DFT results

mBEEF predicts that a Mn dopant on a Co site (MnCo) in fct CoPt (25% Mn doping) has a N(E) within ~0.4 eV of E_F of 0.668 states/eV per atom, a spin polarization ratio near the Fermi energy of -29.62 %, a net spin magnetic moment per cell of 11.14 μ_B and a maximum spin magnetic moment on a single atom of 3.795 μ_B. HSE06 hybrid DFT gives the (100) surface of In2AlN3 (I-4m2) (8.4-Å-thick slab) a calculated band-gap energy of 1.55 eV. MACE-MPA-0 (machine-learned potential) predicts that a neutral Sb-on-As antisite (site 2 of 3) in Al6As5Sb (R3) (48-atom cell, from the pure elements) has a ΔE_f of 0.78 eV. DFT (PBEsol) gives Bi substituting for Si in ZnTiSiO5 (Cc) (1 in 4) a substitution energy of 7.43 eV. DFT (PBEsol) predicts that a neutral Co vacancy (VCo) in Sc6RuCo (I4/mmm) (32 atoms per supercell) has a mean outward NN displacement Δr around the defect of -0.006 Å and a maximum host-atom displacement of 0.072 Å. MACE-MPA-0 (machine-learned potential) gives RbI2 (I4/mmm) a V/N of 56.6 Å3/atom. HSE06+D3(BJ) predicts that a neutral Se vacancy (site 6 of 7) in V2Pt2SSe7 (Pm) (24-atom cell) has a net spin magnetic moment per cell of 2 μ_B and a maximum spin magnetic moment on a single atom of 1.311 μ_B. HSE12s predicts that the (110) surface of ordered Mg0.5Cd0.5Te (Pmc21) (11.9-Å-thick slab) has a calculated minimum direct energy gap of 2.684 eV. HSE06 hybrid DFT predicts that Ru substituting for Cd in CdSiP2 (I-42d) (1 in 8) (remark: doubtful: it includes the strain energy of another functional's geometry) has a substitution energy of 1.50 eV. r2SCAN meta-GGA predicts that Co3AuSn2 (P-3m1) has a N(E) within ~0.2 eV of E_F of 0.469 states/eV per atom, a spin polarization ratio near the Fermi energy of -31.78 % and a maximum spin magnetic moment on a single atom of 1.251 μ_B. DFT (PBEsol) gives ordered Mg0.25Zn0.25Cd0.5O (Pmmm) a N(E) within ~0.4 eV of E_F of 0.115 states/eV per atom and a highest Gamma-point phonon wavenumber of the calculated cell of 517.9 1/cm. r2SCAN meta-GGA gives Rb2CdNiF6 (Fm-3m) (remark: not the ground state) a net magnetization of 0.20 Bohr magnetons per atom. HSE06 hybrid DFT predicts that Fe3Co2 (I4/mmm) has a N(E) within ~0.2 eV of E_F of 0.182 states/eV per atom, a spin polarization ratio near the Fermi energy of 17.23 % and a maximum spin magnetic moment on a single atom of 3.247 μ_B. DFT (PBEsol) predicts that a neutral Zn vacancy (site 3 of 4) in HfTi3Zn8 (P3m1) (36-atom cell, from the pure elements) has a ΔE_f of 1.81 eV. DFT (PBEsol) gives a Sb dopant on an As site (SbAs) in Pt5NiAs (Pmmm) (substituted fraction x = 1/4) a N(E) within ~0.4 eV of E_F of 1.096 states/eV per atom, a net spin magnetic moment per cell of 0.000 μ_B and a maximum spin magnetic moment on a single atom of 0.678 μ_B. r2SCAN meta-GGA predicts that a neutral Bi vacancy in Sc4BiSb2 (I-42d) (28-atom cell) has a mean outward NN displacement Δr around the defect of 0.010 Å and a maximum host-atom displacement of 0.079 Å. BEEF-vdW predicts that LaNi4Zn2 (I4/mmm) has a N(E) within ~0.4 eV of E_F of 0.840 states/eV per atom. r2SCAN+D3(BJ) gives a neutral Hg interstitial in CdHg2S2Se (C2) (24-atom cell, from the pure elements) a ΔE_f of 1.84 eV. WC predicts that a neutral Nb-on-W antisite (NbW) in TiNbWN3 (P3m1) (24-atom host supercell, chemical potentials taken from the elemental phases) (remark: doubtful: it includes the strain energy of another functional's geometry) has a ΔE_f of -1.85 eV. DFT (PBEsol) gives Sc2RuPd (P4/mmm) a V/N of 16.5 Å3/atom. HSE06+D3(BJ) gives HfTaS3Se (Pm) a N(E) within ~0.2 eV of E_F of 0.287 states/eV per atom. SCAN+rVV10 gives a Se dopant on a N site (SeN) in delta′-Ti2N (I41/amd) (substituted fraction x = 1/10) (remark: doubtful: it includes the strain energy of another functional's geometry) a substitution energy of 5.20 eV. r2SCAN meta-GGA gives a Pb dopant on an Al site (PbAl) (4-fold site) in CaAgAl6 (P4/mmm) (substituted fraction x = 1/24) a substitution energy of 0.97 eV. HISS predicts that a Ge dopant on a Sn site (GeSn) in D019 Mn3Sn (substituted fraction x = 1/6) has a N(E) within ~0.4 eV of E_F of 0.439 states/eV per atom, a spin polarization ratio near the Fermi energy of -58.15 %, a net spin magnetic moment per cell of 74.96 μ_B and a maximum spin magnetic moment on a single atom of 4.240 μ_B. HSE06 hybrid DFT gives a neutral Zn vacancy (VZn) (site 2 of 3) in Zn3Al2O6 (R3m) (44 atoms per supercell) a calculated width of the largest electronic gap close to E_F of 2.668 eV, a calculated E_LUMO − E_HOMO of 0.376 eV, a net spin magnetic moment per cell of 2 μ_B and a maximum spin magnetic moment on a single atom of 0.558 μ_B. DFT (PBEsol) predicts that the (100) surface of ScFe4As2 (P42/mnm) (6.9-Å-thick slab) has an average nearest-neighbor distance ⟨d_NN⟩ of 2.360 Å, a film thickness measured between the outermost atomic centers of 6.574 Å and a shortest interatomic distance of 2.277 Å. r2SCAN meta-GGA gives Sc3Pd2Al2Ga2 (Pm) a V/N of 17.6 Å3/atom. r2SCAN meta-GGA gives a neutral P vacancy (VP) (site 4 of 4) in In5Ga2P4As3 (Cm) (42 atoms per supercell) a mean outward NN displacement Δr around the defect of -0.047 Å and a maximum host-atom displacement of 0.713 Å. r2SCAN meta-GGA predicts that a Bi dopant on a Si site (BiSi) (site 3 of 5) in 15R-SiC (substituted fraction x = 1/20) has a substitution energy of 6.90 eV. vdW-DF-cx predicts that the (110) surface of Ti2Rh (I4/mmm) (4.3-Å-thick slab) has a N(E) within ~0.2 eV of E_F of 1.518 states/eV per atom. r2SCAN meta-GGA gives PdAl4Si (I41/amd) a N(E) within ~0.4 eV of E_F of 0.246 states/eV per atom. DFT (PBEsol) predicts that a (010) film of TaIr2 (thickness ~12 Å, Co replacing the outermost Ir atoms) has a net magnetization of 0.09 Bohr magnetons per atom.